When AgBS2O8 in P4/ncc, No. 130 is calculated with r²SCAN, the electric field gradient (EFG) V_zz at sulfur nuclei is -6.63 ×10²¹ V/m², the η of the EFG at S is 0.82, the magnitude of C_Q(S) is 11.1 MHz and the frequency of the uppermost S NQR line is 6.15 MHz. When Sr2AcUS6 in P2_1/c, No. 14 is calculated with r2SCAN+rVV10, the electric field gradient (EFG) V_zz at strontium nuclei is -4.64 ×10²¹ V/m², the η of the EFG at Sr is 0.82, the magnitude of C_Q(Sr) is 34.2 MHz, the frequency of the uppermost Sr NQR line is 5.38 MHz, the electric field gradient (EFG) V_zz at actinium nuclei is -6.23 ×10²¹ V/m² and the η of the EFG at Ac is 0.37. We ran r2SCAN+rVV10 on C6H2Br2ClF in P21/c and found that its electric field gradient (EFG) V_zz at chlorine nuclei is 37.3 ×10²¹ V/m², its η of the EFG at Cl is 0.15, its magnitude of C_Q(Cl) is 73.6 MHz, its frequency of the uppermost Cl NQR line is 37.0 MHz, its electric field gradient (EFG) V_zz at fluorine nuclei is 27.8 ×10²¹ V/m² and its η of the EFG at F is 0.19. When Ti2Rh9Zn in P4/mmm is calculated with r²SCAN, the electric field gradient (EFG) V_zz at titanium nuclei is -0.27 ×10²¹ V/m², the η of the EFG at Ti is 0.00, the magnitude of C_Q(Ti) is 1.61 MHz, the frequency of the uppermost Ti NQR line is 0.345 MHz, the electric field gradient (EFG) V_zz at zinc nuclei is 0.93 ×10²¹ V/m² and the η of the EFG at Zn is 0.00. We ran r²SCAN on RuZn3 in I4/mmm, No. 139 and found that its electric field gradient (EFG) V_zz at ruthenium nuclei is -5.10 ×10²¹ V/m², its η of the EFG at Ru is 0.00, its magnitude of C_Q(Ru) is 56.7 MHz and its frequency of the uppermost Ru NQR line is 17.0 MHz. We ran r²SCAN on La4AgGeO in Cmcm, No. 63 and found that its electric field gradient (EFG) V_zz at silver nuclei is 15.1 ×10²¹ V/m², its η of the EFG at Ag is 0.02, its electric field gradient (EFG) V_zz at germanium nuclei is -6.77 ×10²¹ V/m², its η of the EFG at Ge is 0.01, its magnitude of C_Q(Ge) is 32.1 MHz and its frequency of the uppermost Ge NQR line is 5.35 MHz. When NbNi2TeSe2 in P2_1/m, No. 11 is calculated with r2SCAN+rVV10, the electric field gradient (EFG) V_zz at niobium nuclei is -4.38 ×10²¹ V/m², the η of the EFG at Nb is 0.19, the magnitude of C_Q(Nb) is 33.9 MHz, the frequency of the uppermost Nb NQR line is 5.63 MHz, the electric field gradient (EFG) V_zz at tellurium nuclei is -14.6 ×10²¹ V/m² and the η of the EFG at Te is 0.53. We ran r²SCAN on Y2PdAg in P4/mmm, No. 123 and found that its electric field gradient (EFG) V_zz at silver nuclei is 0.71 ×10²¹ V/m² and its η of the EFG at Ag is 0.00. We ran r²SCAN on La5Co2Cu in I4/mcm and found that its electric field gradient (EFG) V_zz at cobalt nuclei is 2.46 ×10²¹ V/m², its η of the EFG at Co is 0.50, its magnitude of C_Q(Co) is 25.0 MHz, its frequency of the uppermost Co NQR line is 5.21 MHz, its electric field gradient (EFG) V_zz at copper nuclei is 1.34 ×10²¹ V/m² and its η of the EFG at Cu is 0.40. When Zr2FeNiSb2 in R3m is calculated with r²SCAN, the electric field gradient (EFG) V_zz at iron nuclei is 1.38 ×10²¹ V/m², the η of the EFG at Fe is 0.00, the electric field gradient (EFG) V_zz at nickel nuclei is -1.14 ×10²¹ V/m², the η of the EFG at Ni is 0.00, the magnitude of C_Q(Ni) is 4.47 MHz and the frequency of the uppermost Ni NQR line is 2.23 MHz. When PbSn3Br8 in R-3m, No. 166 is calculated with r2SCAN+rVV10, the electric field gradient (EFG) V_zz at lead nuclei is 5.67 ×10²¹ V/m², the η of the EFG at Pb is 0.00, the electric field gradient (EFG) V_zz at tin nuclei is 2.12 ×10²¹ V/m² and the η of the EFG at Sn is 0.03. We ran r2SCAN+U on RaCo2(AsO4)2 in R-3, No. 148 and found that its electric field gradient (EFG) V_zz at arsenic nuclei is -6.21 ×10²¹ V/m², its η of the EFG at As is 0.00, its magnitude of C_Q(As) is 46.7 MHz and its frequency of the uppermost As NQR line is 23.3 MHz. When BaTl2Sb in P4mm, No. 99 is calculated with r2SCAN+rVV10, the electric field gradient (EFG) V_zz at antimony nuclei is 6.85 ×10²¹ V/m², the η of the EFG at Sb is 0.00, the magnitude of C_Q(Sb) is 89.9 MHz and the frequency of the uppermost Sb NQR line is 27.0 MHz. When C12H10N2O4SZn in C2/c, No. 15 is calculated with r2SCAN+rVV10, the electric field gradient (EFG) V_zz at nitrogen nuclei is -5.80 ×10²¹ V/m², the η of the EFG at N is 0.02, the magnitude of C_Q(N) is 2.86 MHz, the frequency of the uppermost N NQR line is 2.16 MHz, the electric field gradient (EFG) V_zz at zinc nuclei is 3.28 ×10²¹ V/m² and the η of the EFG at Zn is 0.40. When V4AlC2P in P-6m2, No. 187 is calculated with r²SCAN, the electric field gradient (EFG) V_zz at aluminum nuclei is -3.65 ×10²¹ V/m², the η of the EFG at Al is 0.00, the magnitude of C_Q(Al) is 12.9 MHz, the frequency of the uppermost Al NQR line is 3.88 MHz, the electric field gradient (EFG) V_zz at carbon nuclei is 0.18 ×10²¹ V/m² and the η of the EFG at C is 0.00. We ran r2SCAN+rVV10 on BaAu3Sb in Cmcm, No. 63 and found that its electric field gradient (EFG) V_zz at barium nuclei is 2.01 ×10²¹ V/m², its η of the EFG at Ba is 0.01, its magnitude of C_Q(Ba) is 11.5 MHz, its frequency of the uppermost Ba NQR line is 5.74 MHz, its electric field gradient (EFG) V_zz at antimony nuclei is -2.39 ×10²¹ V/m² and its η of the EFG at Sb is 0.58. We ran r²SCAN on ScMg5Ag6 in Immm and found that its electric field gradient (EFG) V_zz at scandium nuclei is 0.97 ×10²¹ V/m², its η of the EFG at Sc is 0.41, its magnitude of C_Q(Sc) is 5.15 MHz and its frequency of the uppermost Sc NQR line is 1.09 MHz. We ran r²SCAN on Fe4Pd15Te in P4/mmm, No. 123 and found that its electric field gradient (EFG) V_zz at tellurium nuclei is 9.61 ×10²¹ V/m² and its η of the EFG at Te is 0.00. When V2Ni3 in Cmcm, No. 63 is calculated with r²SCAN, the electric field gradient (EFG) V_zz at vanadium nuclei is 0.41 ×10²¹ V/m², the η of the EFG at V is 0.27, the magnitude of C_Q(V) is 0.513 MHz and the frequency of the uppermost V NQR line is 0.109 MHz. When Ba2H2O in Ibam, No. 72 is calculated with r2SCAN+rVV10, the electric field gradient (EFG) V_zz at barium nuclei is 16.5 ×10²¹ V/m², the η of the EFG at Ba is 0.10, the magnitude of C_Q(Ba) is 94.0 MHz, the frequency of the uppermost Ba NQR line is 47.1 MHz, the electric field gradient (EFG) V_zz at oxygen nuclei is 1.36 ×10²¹ V/m² and the η of the EFG at O is 0.34. When KNa4SnSb3 in P2_1/c, No. 14 is calculated with r2SCAN+rVV10, the electric field gradient (EFG) V_zz at potassium nuclei is 1.30 ×10²¹ V/m², the η of the EFG at K is 0.23, the magnitude of C_Q(K) is 1.89 MHz, the frequency of the uppermost K NQR line is 0.953 MHz, the electric field gradient (EFG) V_zz at tin nuclei is -5.43 ×10²¹ V/m² and the η of the EFG at Sn is 0.87. When HfTaCo2 in Cmcm, No. 63 is calculated with r²SCAN, the electric field gradient (EFG) V_zz at hafnium nuclei is -4.86 ×10²¹ V/m², the η of the EFG at Hf is 0.47, the magnitude of C_Q(Hf) is 396 MHz, the frequency of the uppermost Hf NQR line is 82.9 MHz, the electric field gradient (EFG) V_zz at tantalum nuclei is 4.26 ×10²¹ V/m² and the η of the EFG at Ta is 0.65. We ran r²SCAN on ScHfB4 in P6/mmm, No. 191 and found that its electric field gradient (EFG) V_zz at scandium nuclei is 1.43 ×10²¹ V/m², its η of the EFG at Sc is 0.00, its magnitude of C_Q(Sc) is 7.60 MHz, its frequency of the uppermost Sc NQR line is 1.63 MHz, its electric field gradient (EFG) V_zz at hafnium nuclei is 9.45 ×10²¹ V/m² and its η of the EFG at Hf is 0.00. When Ni3Zn2Ge in Cmmm, No. 65 is calculated with r²SCAN, the electric field gradient (EFG) V_zz at zinc nuclei is 1.10 ×10²¹ V/m², the η of the EFG at Zn is 0.69, the magnitude of C_Q(Zn) is 3.25 MHz, the frequency of the uppermost Zn NQR line is 0.905 MHz, the electric field gradient (EFG) V_zz at germanium nuclei is -3.89 ×10²¹ V/m² and the η of the EFG at Ge is 0.51.